Calculated properties

a-Ga-Zn-O (cation ratio Ga:Zn = 1:1), O atom (bonded to 2 Ga and 1 Zn; to 1 Ga and 2 Zn without the defect; 1.91 Å from the defect) at an O vacancy (charge +2; the missing O was bonded to 3 Ga; nearest metals Ga at 1.8 Å, Ga at 2.2 Å, Ga at 2.5 Å, Zn at 2.9 Å and Zn at 3.8 Å) / HSE06 on r2SCAN geometries (remark: such values missed their lab check; a learned potential made the glass; includes a lasting rearrangement of the glass) / quadrupole coupling C_Q of ¹⁷O 4.82 MHz
a-In-Zn-O (cation ratio In:Zn = 1:5), O atom (bonded to 1 In and 3 Zn at 1.96 to 2.12 Å), defect-free, quenched sample 5 / r2SCAN with semicore states (remark: such values missed their lab check; a learned potential made the glass) / quadrupole coupling C_Q of ¹⁷O 1.97 MHz